Calculated properties

Calculations on Al$_{4}$Li$_{9}$ in C2/m with r2SCAN yield a mean Bader charge (Li) of 0.84 e and a mean Bader charge (Al) of -1.88 e.
With r2SCAN+U, we obtain for AlCa$_{2}$O$_{6}$W in P2$_{1}$/c an electron density of states mass of 3.0 m_e, an effective density of conduction states at 300 K of 1.3e+20 per cm³, a distance to the next conduction band of its spin of 0.00 eV, a distance to the conduction bottom of the other spin of 0.45 eV, a hole mass of 5.5 m_e and a hole density of states mass of 5.6 m_e.
With r2SCAN, we obtain for Li6Au5Zn in C2/m a field gradient Vzz (Zn) of 3.23 ×10²¹ V/m², a field gradient's asymmetry (Zn) of 0.25, a quadrupole coupling size (Zn) of 9.51 MHz and a highest NQR line (Zn) of 2.82 MHz.
With r2SCAN, we obtain for CoFeZr$_{2}$ in Fm$\bar{3}$m a states at the Fermi level of 0.49 per eV per atom.
Calculations on Cl$_{5}$CoKMg in C2/c with HSE06 yield a sizes of the largest moments within atomic spheres (Co) of 2.60 μB.
With r2SCAN, we obtain for MnSn$_{3}$V$_{12}$ in Pmmm a states at the Fermi level of 0.84 per eV per atom.
Calculations on CuAgAu4 in C2/m with r2SCAN yield a mean interband ε2 from 800 to 2500 nm of 16.
With r2SCAN, we obtain for MgPtO3 in R3c a mean Bader charge (Mg) of 1.76 e, a mean Bader charge (Pt) of 1.58 e and a mean Bader charge (O) of -1.11 e.
Calculations on Ca2CrO4 in Pna21 with r2SCAN+U yield a nearest neighbours (Cr–O) of 1.74 Å and a nearest neighbours (Ca–O) of 2.32 Å.
With r2SCAN, we obtain for the holmium ruthenium boride HoRuB2 in Pnma a mean Bader basin volume (Ho) of 13.9 Å³, a mean Bader basin volume (Ru) of 16.7 Å³ and a mean Bader basin volume (B) of 9.2 Å³.
Calculations on cubic ClO$_{4}$Rb in F$\bar{4}$3m with r2SCAN yield a bulk over shear modulus of 1.81, a longitudinal sound speed of 3.18 km/s, a transverse sound speed of 1.79 km/s, a mean sound speed of 1.99 km/s, a Debye temperature of 225 K and a minimum lattice thermal conductivity of 0.54 W/(m K).
Calculations on Pt$_{2}$Te$_{3}$ in R$\bar{3}$m with r2SCAN+rVV10 yield a resistivity times mean free path along worst axis of 63.0 ×10⁻¹⁶ Ω m².
With r2SCAN, we obtain for B$_{2}$Ir$_{5}$Mg$_{2}$Ti in P4/mbm a states at the Fermi level per eV per atom of its element (Ti 3d) of 0.31, a states at the Fermi level per eV per atom of its element (Ir 5d) of 0.19 and a states at the Fermi level per eV per atom of its element (B 2p) of 0.15.
Calculations on half-Heusler GeIrTa with r2SCAN yield an elastic constant (C11) of 299 GPa, an elastic constant (C12) of 175 GPa and an elastic constant (C44) of 106 GPa.
Calculations on C$_{5}$H$_{10}$ in P2$_{1}$/c with r2SCAN+rVV10 yield a shear modulus of 6.4 GPa, a Young's modulus of 15.8 GPa, a Poisson ratio of 0.23, a density of 1.07 g/cm³, a hydrostatic bulk modulus of 9.8 GPa and a universal anisotropy index of 0.50.
With r2SCAN, we obtain for Ga$_{4}$LaPt$_{2}$Rh in R$\bar{3}$m an electrons per atom (filled shells, La 5d) of 2.1, a band centre from the Fermi level (filled shells, La 5d) of -2.27 eV, an electrons per atom (filled shells, La 4f) of 0.2, a band centre from the Fermi level (filled shells, La 4f) of -1.25 eV, an electrons per atom (filled shells, Rh 4d) of 8.4 and a band centre from the Fermi level (filled shells, Rh 4d) of -2.86 eV.
Calculations on AgLaNiSi$_{2}$ in P4/nmm with r2SCAN yield a volume of 17.8 Å³ per atom.
With r2SCAN, we obtain for Ge$_{2}$Hf$_{2}$Pt in C2/m a volume of 17.7 Å³ per atom.
With r2SCAN, we obtain for V2Ru3Zn in P4/mmm a bulk modulus of 240 GPa.
Calculations on AlCo$_{2}$La in P6$_{3}$/mmc with r2SCAN yield an electrons per atom (filled shells, La 5d) of 2.1, a band centre from the Fermi level (filled shells, La 5d) of -2.16 eV, an electrons per atom (filled shells, La 4f) of 0.2, a band centre from the Fermi level (filled shells, La 4f) of -1.70 eV, an electrons per atom (filled shells, Co 3d) of 7.8 and a band centre from the Fermi level (filled shells, Co 3d) of -2.50 eV.
With r2SCAN+U, we obtain for Cs$_{2}$F$_{8}$NpRb in I$\bar{4}$m2 a sizes of spin moments (with spin-orbit coupling, Np) of 1.69 μB and a net spin moment (with spin-orbit coupling) of 1.89 μB per formula unit.
Calculations on AgNTi$_{3}$ in Cmcm with r2SCAN yield a width of hyperbolic range of 0.00 eV and a mean interband ε2 from 800 to 2500 nm of 34.
Calculations on Br$_{6}$In$_{2}$MnZn in P1 with r2SCAN+U+rVV10 shifted to the HSE06 gap yield a refractive index at 589 nm (at 57° from b) of 2.07, a refractive index at 589 nm (at 56° from a) of 2.08 and a refractive index at 589 nm (at 34° from a) of 2.10.
Calculations on C$_{14}$H$_{18}$MgO$_{6}$ in P2$_{1}$/c with r2SCAN+rVV10 yield a volume of 8.6 Å³ per atom.